Calculated properties

We ran r2SCAN with spin–orbit coupling on monoclinic LiBaBS3 [P21/c, monoclinic] and found that its valence spin splitting is 0.00 meV, its valence spin splitting coefficient α is 0.00 eV Å, its conduction spin splitting is 0.00 meV and its conduction spin splitting coefficient α is 0.00 eV Å.

When tetragonal NaAg2PS4 [I-42m, tetragonal] is calculated with r2SCAN with spin–orbit coupling, the valence spin splitting is 0.00 meV, the valence spin splitting coefficient α is 0.14 eV Å and the conduction spin splitting is 0.00 meV.

When monoclinic CdHCl3 [P21/m, monoclinic] is calculated with r2SCAN with spin–orbit coupling, the valence spin splitting is 0.00 meV, the valence spin splitting coefficient α is 0.00 eV Å, the conduction spin splitting is 0.00 meV and the conduction spin splitting coefficient α is 0.00 eV Å.

We ran r2SCAN with spin–orbit coupling on monoclinic Rb2SrThO4 [P2/m, monoclinic] and found that its valence spin splitting is 0.00 meV, its valence spin splitting coefficient α is 0.00 eV Å, its conduction spin splitting is 0.00 meV and its conduction spin splitting coefficient α is 0.00 eV Å.

We ran r2SCAN with spin–orbit coupling on Sn2OF2 [C2/m] and found that its valence spin splitting is 0.00 meV, its valence spin splitting coefficient α is 0.00 eV Å, its conduction spin splitting is 0.00 meV and its conduction spin splitting coefficient α is 0.00 eV Å.

When monoclinic Na2Hg(SO4)2 [C2/c, monoclinic] is calculated with r2SCAN with spin–orbit coupling, the valence spin splitting is 0.00 meV, the valence spin splitting coefficient α is 0.00 eV Å, the conduction spin splitting is 0.00 meV and the conduction spin splitting coefficient α is 0.00 eV Å.

We ran r2SCAN with spin–orbit coupling on cubic K6O(SO4)2 [Fm-3m, cubic] and found that its valence spin splitting is 0.00 meV, its valence spin splitting coefficient α is 0.00 eV Å, its conduction spin splitting is 0.00 meV and its conduction spin splitting coefficient α is 0.00 eV Å.

When Ba3OsO7 [P4/mbm] is calculated with r2SCAN with spin–orbit coupling, the valence spin splitting is 0.00 meV, the valence spin splitting coefficient α is 0.00 eV Å, the conduction spin splitting is 0.00 meV and the conduction spin splitting coefficient α is 0.00 eV Å.

When rhombohedral MgZnTi2O6 [R3, rhombohedral] is calculated with r2SCAN with spin–orbit coupling, the valence spin splitting is 7 meV and the conduction spin splitting is 4 meV.

We ran r2SCAN with spin–orbit coupling on monoclinic C5H5N3O4 [P21/c, monoclinic] and found that its valence spin splitting is 0.00 meV, its valence spin splitting coefficient α is 0.00 eV Å, its conduction spin splitting is 0.00 meV and its conduction spin splitting coefficient α is 0.00 eV Å.

We ran r2SCAN with spin–orbit coupling on Rb2CaI2Br2 [I4/mmm] and found that its valence spin splitting is 0.00 meV, its valence spin splitting coefficient α is 0.00 eV Å, its conduction spin splitting is 0.00 meV and its conduction spin splitting coefficient α is 0.00 eV Å.

When BaAg2ZrF8 [P2/m] is calculated with r2SCAN with spin–orbit coupling, the valence spin splitting is 0.00 meV, the valence spin splitting coefficient α is 0.00 eV Å, the conduction spin splitting is 0.00 meV and the conduction spin splitting coefficient α is 0.00 eV Å.

We ran r2SCAN with spin–orbit coupling on orthorhombic RbCaGaF6 [Imma, orthorhombic] and found that its valence spin splitting is 0.00 meV, its valence spin splitting coefficient α is 0.00 eV Å, its conduction spin splitting is 0.00 meV and its conduction spin splitting coefficient α is 0.00 eV Å.

We ran r2SCAN with spin–orbit coupling on orthorhombic KTl2AuO2 [Pnnm, orthorhombic] and found that its valence spin splitting is 0.00 meV, its valence spin splitting coefficient α is 0.00 eV Å, its conduction spin splitting is 0.00 meV and its conduction spin splitting coefficient α is 0.00 eV Å.

We ran r2SCAN with spin–orbit coupling on triclinic C13H12HgN8 [P-1, triclinic] and found that its valence spin splitting is 0.00 meV, its valence spin splitting coefficient α is 0.00 eV Å, its conduction spin splitting is 0.00 meV and its conduction spin splitting coefficient α is 0.00 eV Å.

When orthorhombic Cs2AgCuCl4 [Fddd, orthorhombic] is calculated with r2SCAN with spin–orbit coupling, the valence spin splitting is 0.00 meV, the valence spin splitting coefficient α is 0.00 eV Å, the conduction spin splitting is 0.00 meV and the conduction spin splitting coefficient α is 0.00 eV Å.

We ran r2SCAN with spin–orbit coupling on trigonal K3PaSn2O6 [P-3m1, trigonal] and found that its valence spin splitting is 0.00 meV, its valence spin splitting coefficient α is 0.00 eV Å, its conduction spin splitting is 0.00 meV and its conduction spin splitting coefficient α is 0.00 eV Å.

We ran r2SCAN with spin–orbit coupling on AlSiSe [R-3m] and found that its valence spin splitting is 0.00 meV, its valence spin splitting coefficient α is 0.00 eV Å, its conduction spin splitting is 0.00 meV and its conduction spin splitting coefficient α is 0.00 eV Å.

We ran r2SCAN with spin–orbit coupling on Na2CdZn2O4 [C2/m] and found that its valence spin splitting is 0.00 meV, its valence spin splitting coefficient α is 0.00 eV Å, its conduction spin splitting is 0.00 meV and its conduction spin splitting coefficient α is 0.00 eV Å.

When K4Br2ClF [Imma] is calculated with r2SCAN with spin–orbit coupling, the valence spin splitting is 0.00 meV, the valence spin splitting coefficient α is 0.00 eV Å, the conduction spin splitting is 0.00 meV and the conduction spin splitting coefficient α is 0.00 eV Å.

When ZnAs2 [I4122] is calculated with r2SCAN with spin–orbit coupling, the valence spin splitting is 0.00 meV, the conduction spin splitting is 0.00 meV and the conduction spin splitting coefficient α is 0.10 eV Å.

We ran r2SCAN with spin–orbit coupling on α-zinc pyrovanadate and found that its valence spin splitting is 0.00 meV, its valence spin splitting coefficient α is 0.00 eV Å, its conduction spin splitting is 0.00 meV and its conduction spin splitting coefficient α is 0.00 eV Å.

When orthorhombic RbLiCl2 [Cmcm, orthorhombic] is calculated with r2SCAN with spin–orbit coupling, the valence spin splitting is 0.00 meV, the valence spin splitting coefficient α is 0.00 eV Å, the conduction spin splitting is 0.00 meV and the conduction spin splitting coefficient α is 0.00 eV Å.

When orthorhombic FrMgAuS2 [Cmme, orthorhombic] is calculated with r2SCAN with spin–orbit coupling, the valence spin splitting is 0.00 meV, the valence spin splitting coefficient α is 0.00 eV Å, the conduction spin splitting is 0.00 meV and the conduction spin splitting coefficient α is 0.00 eV Å.

When monoclinic C6O3N6 [P21, monoclinic] is calculated with r2SCAN with spin–orbit coupling, the valence spin splitting is 0.00 meV and the conduction spin splitting is 0.00 meV.

When triclinic Na2VOF5 [P1, triclinic] is calculated with r2SCAN with spin–orbit coupling, the valence spin splitting is 2 meV and the conduction spin splitting is 0.00 meV.

When rhombohedral InGeTe3 [R-3, rhombohedral] is calculated with r2SCAN with spin–orbit coupling, the valence spin splitting is 0.00 meV, the valence spin splitting coefficient α is 0.00 eV Å, the conduction spin splitting is 0.00 meV and the conduction spin splitting coefficient α is 0.00 eV Å.

When monoclinic Na4LiBr5 [C2/m, monoclinic] is calculated with r2SCAN with spin–orbit coupling, the valence spin splitting is 0.00 meV, the valence spin splitting coefficient α is 0.00 eV Å, the conduction spin splitting is 0.00 meV and the conduction spin splitting coefficient α is 0.00 eV Å.

We ran r2SCAN with spin–orbit coupling on tetragonal NaRa4CuO4(CO3)2 [I-42m, tetragonal] and found that its valence spin splitting is 0.00 meV and its conduction spin splitting is 0.00 meV.

When monoclinic indium selenide chloride [P21/c, monoclinic] is calculated with r2SCAN with spin–orbit coupling, the valence spin splitting is 0.00 meV, the valence spin splitting coefficient α is 0.00 eV Å, the conduction spin splitting is 0.00 meV and the conduction spin splitting coefficient α is 0.00 eV Å.

We ran r2SCAN with spin–orbit coupling on Ca3Al2(SO4)(OH)2F8·2H2O [C2/c] and found that its valence spin splitting is 0.00 meV, its valence spin splitting coefficient α is 0.00 eV Å, its conduction spin splitting is 0.00 meV and its conduction spin splitting coefficient α is 0.00 eV Å.

We ran r2SCAN with spin–orbit coupling on monoclinic Ba3V4S13 [C2/c, monoclinic] and found that its valence spin splitting is 0.00 meV, its valence spin splitting coefficient α is 0.00 eV Å, its conduction spin splitting is 0.00 meV and its conduction spin splitting coefficient α is 0.00 eV Å.